DFT results

| crystal | symmetry | case | functional | defect formation enthalpy ΔHf [eV] |
|---|---|---|---|---|
| La2Ni3Zn5 intermetallic | P-4m2, tetragonal | neutral vacancy on the Ni sublattice (5-fold site), relative to the pure elements, supercell of 30 atoms | DFT-PBEsol | 0.88 |
| TaNb3C2 | Pmn21 | neutral Nb-on-Ta antisite, 24-atom cell, from the pure elements | DFT (r2SCAN) | 0.18 |
| Rb2SrCaAs2 (rubidium strontium calcium arsenide) | P-4m2, tetragonal | neutral vacancy on the Sr sublattice, relative to the pure elements, supercell of 24 atoms | SevenNet-0+D3(BJ) (machine-learned potential) | 2.55 |
| Hf2CoAl8 intermetallic | P4/mmm, tetragonal | neutral vacancy on the Al sublattice (site 3 of 3), relative to the pure elements, supercell of 33 atoms | PET-MAD-S 1.6 (machine-learned potential) | 2.08 |